formula; symmetry; system; method; remark; result; experiment
Bi5SbTe6; P3m1, #156; Va_Bi^{0} defect (site 2 of 5), 36-site supercell; HSE03; doubtful: the moment doesn't fit the electron count, so bands are partly filled on this k-mesh; "calculated widest gap near the Fermi level 0.223 eV; calculated gap between filled and empty levels 0.000 eV; net spin moment of the cell 0.882 μB; largest spin moment on one atom 0.063 μB"; -
hcp Os (0001) surface; -; slab thickness = 13.0 Å; r²SCAN; -; calculated band gap 0.00 eV; bulk Os (P63/mmc): band gap = 0 eV (a metal, no gap)
Ti2Ga (10-10) surface; P63/mmc, #194; slab thickness = 11.6 Å; GGA-PBEsol; -; work function 3.92 eV; -
ordered In0.5Ga0.5S0.25Se0.75; P3m1, #156; Pb_In defect (site 1 of 2), 12.5% Pb-doped; PBE+D3(BJ); doubtful: the moment doesn't fit the electron count, so bands are partly filled on this k-mesh; "net spin moment of the cell 0.710 μB; largest spin moment on one atom 0.108 μB"; -
Al2S3; R-3c, #167; Va_Al^{0} defect, 30-site supercell, μ_S at the S-rich limit; r²SCAN; doubtful: it includes the strain energy of another functional's geometry; defect formation energy 3.53 eV; -
TaNbO5; Pm, #6; W_Ta defect, 1 in every 4, with +2.4% equibiaxial strain parallel to (001) in the ordered crystal's frame; GGA-PBEsol; -; "lattice constant a 3.931 Å; lattice constant b 3.945 Å; lattice constant c 6.691 Å; mean distance from the doped site to its 6 nearest neighbours 1.951 Å; change in volume per atom -0.259 %"; -
Bi4Sb2Te9; -; nanosheet; LAK; doubtful: it includes the strain energy of another functional's geometry; energy of formation -0.06 eV per atom; -
ordered PbS0.5Te0.5 (11-20) surface; R-3m, #166; slab thickness = 4.4 Å; DFT-LDA; doubtful: it includes the strain energy of another functional's geometry; surface energy 0.38 J/m²; -
pyrite CuS2; -; Va_Cu^{0} defect, 24-site supercell; GGA-PBE; -; "mean outward shift of the defect site's first shell of neighbours 0.087 Å; largest shift of a host atom 0.105 Å"; -
ordered Hf0.5Zr0.5SeTe; P3m1, #156; -; DFT-LDA; -; density of states within about 0.4 eV of the Fermi level 0.226 states/eV per atom; -
CaCd2C3N6; C2/m, #12; -; GGA-PBEsol; -; "mean distance from Ca to its 6 nearest neighbours 2.429 Å; mean distance from Cd to its 6 nearest neighbours 2.368 Å"; -
ZnCr2Se4; Fd-3m, #227; -; GGA-PBE; doubtful: the gap is so narrow that the bands may be crossed or inverted; calculated band gap 0.10 eV; optical gap = 1.28 eV (spinel, absorption edge)
La4ScAlLu2O12; Cm; -; GGA-PBEsol; doubtful: it includes the strain energy of another functional's geometry; energy of formation -3.47 eV per atom; -
ordered Ge1.5Si1.5N4; P-6, #174; Sb_Si defect, site fraction 1/6; GGA-PBEsol; doubtful; "net spin moment of the cell 0.500 μB; largest spin moment on one atom 0.082 μB"; -
AgCuO; Cmme, #67; Va_Ag^{0} defect, 24-atom cell, μi = μi(pure element); GGA-PBE; -; defect formation energy 0.45 eV; -
SnSi2Ge3 (11-20) surface; P3m1, #156; d_slab = 8.1 Å, hydrogen termination; GGA-PBEsol; -; ionization potential 4.51 eV; -
ordered Al0.125In0.875Te0.25Se0.375S0.375; P3m1, #156; -; MACE-MPA-0+D3(BJ) (machine-learned potential); -; volume 29.3 Å³ per atom; -
ordered GaP0.5As0.5 (100) surface; Pmn21, #31; slab thickness = 3.9 Å; GGA-PBE; -; ionization potential 5.45 eV; -
Pt; Fm-3m; (001) surface, 4.0 Å film; WC+SOC; -; density of states within about 0.2 eV of the Fermi level 1.758 states/eV per atom; -
phenacite-type Ge3N4; -; -; GGA-PBE; -; "lattice constant a 8.128 Å; lattice constant c 3.113 Å"; a = 8.028, c = 3.077 Å (β)
tetragonal ZrO2 (101) surface; -; slab thickness = 14.7 Å; GGA-PBEsol; -; surface energy 1.17 J/m²; ZrO2 (tetragonal, P42/nmc): mean surface energy = 0.9 J/m² (powder, nanostructure, surface enthalpy, nanocrystalline, area from XRD crystallite size, oxide melt solution calorimetry)
KMnFeAs2 (110) surface; Cmme, #67; slab thickness = 7.3 Å; GGA-PBEsol; -; "density of states within about 0.2 eV of the Fermi level 0.715 states/eV per atom; spin polarisation near the Fermi level -52.00 %; largest spin moment on one atom 2.708 μB"; -
Y2Hf2O7; C2/m, #12; -; HSE03; -; calculated band gap 5.70 eV; -
SnSb2S2Te2; -; S_Te^{0} defect (next to 3 Sb) in a sheet, -0.5% equibiaxial in-plane strain on a 28-atom cell, with the pure elements as reservoirs; r²SCAN; doubtful: it includes the strain energy of another functional's geometry; defect formation energy -0.20 eV; -